DFT results

compound; case; method; remark; χ (bulk CBM, two-surface average) [eV]
isolated slab with 8 metal-atom layers built from bulk P21/c ZrO2 in the (-101) orientation; with 3 × (O added as a peroxide) on each face per 35 Å² cell; r2SCAN+rVV10; "not checked against measurements; the k-mesh can miss a band edge"; 4.21
a free-standing (-111) film of 5 cation layers cut from monoclinic (P21/c) HfO2; with 3 HCl taken up on each face per 44 Å² cell; one-shot HSE06 on r2SCAN+rVV10 orbitals and geometries; "not checked against measurements; sensitive to the arrangement of H; the k-mesh can miss a band edge"; 3.69
isolated slab with 7 metal-atom layers built from bulk P21/c Hf0.5Zr0.5O2 in the (-101) orientation; Hf and Zr in alternate planes, bare; HSE06 on r2SCAN+rVV10 geometries; "not checked against measurements; the k-mesh can miss a band edge"; 2.01